DFT results

gaseous hexafluoroethane (C2F6), C atom (bonded to 3 F and C; one of 2 alike), isolated gas-phase molecule by r2SCAN+rVV10 -> bond length C-F 1.33 Å, bond length C-C 1.55 Å
Cu (Fm-3m), decohesion at a (111) layer of cadmium atoms substituting for copper, Cd areal density 4.52 nm⁻², i.e. 1 per 4 in-plane primitive cells, uncharged cell, interlayer spacing 2.06 Å at the cut by r²SCAN (remark: this method missed its lab check) -> change in the relaxed work of separation per Cd atom (its segregation energy from the crystal to the new surface, negative if it embrittles) -1.09 eV, relative change in the relaxed work of separation (from the pure crystal's) -25.2 %
C2H5(ads) → C2H4(ads) + H(ads) on CoSi(100) with mixed Co/Si termination by RPBE//rev-vdW-DF2 -> activation barrier from the adsorbed reactant 0.76 eV
hydrogen-passivated silicon (001) 2×1 surface at +3.0% strain parallel to the surface, reaction H* + H* → H2(g) (recombinative desorption) at neighbouring atoms of two dimers in one row (Si-H and Si-H), A = 2.51 nm² per surface cell by rev-vdW-DF2//r2SCAN+rVV10 (remark: r2SCAN+rVV10 missed its lab check on barriers) -> activation barrier 2.10 eV, reverse barrier (from the adsorbed products) -0.04 eV, overall barrier (largest rise from any state to a later one, desorption included) 2.20 eV
•O=Hf2 center near the interface of a-HfO2 with single-layer MoS2, distance from interface 1 into the amorphous HfO2: 1.2 Å by TASK (remark: one site in one model; shallow levels aren't counted) -> stable charge with the Fermi level at the VBM of monolayer MoS2 0.00 e, stable charge with the Fermi level at the CBM of monolayer MoS2 -1 e
formation of W(SiH3)(OH)F4 from WOF4 and SiH4 via gas-phase addition by transition-state theory with Eckart tunneling on r2SCAN-D4//ωB97X-D3(BJ) (remark: not checked against measurements; may be far slower at low pressure) -> log10 of the rate constant in cm³ molecule⁻¹ s⁻¹ (100 °C, high-pressure limit) -39.4, log10 of the rate constant in cm³ molecule⁻¹ s⁻¹ (200 °C, high-pressure limit) -33.9, log10 of the rate constant in cm³ molecule⁻¹ s⁻¹ (300 °C, high-pressure limit) -30.2, log10 of the rate constant in cm³ molecule⁻¹ s⁻¹ (400 °C, high-pressure limit) -27.5
hexagonal La2O3 (P-3m1), vacancy of O, on the O site with 4 La neighbours at a mean 2.39 Å, net spin 1 μB at charge -1 and 2 μB at charge -2, in a metastable form at charge -1 by HSE (remark: one charge is never the lowest (negative U); the spin is unsure; such energies were too low in their lab check) -> vertical photoionization energy (electron release from charge -2) 1.21 eV
low-density non-crystalline InGaZnO4 (mass density 4.75 g/cm³), O atom (bonded to 2 Ga and 2 Zn; to 1 Ga and 2 Zn without the defect; 2.94 Å from the defect) at an O vacancy holding two H (charge 0; as two H on metals; the missing O was bonded to 2 In and 1 Ga; nearest metals Ga at 1.7 Å, In at 2.0 Å, In at 2.4 Å, Ga at 3.3 Å and Zn at 3.8 Å) by HSE06 on r2SCAN geometries (remark: such values missed their lab check; a learned potential made the glass; the sign means little, as η is near 1) -> quadrupole coupling C_Q of ¹⁷O -3.02 MHz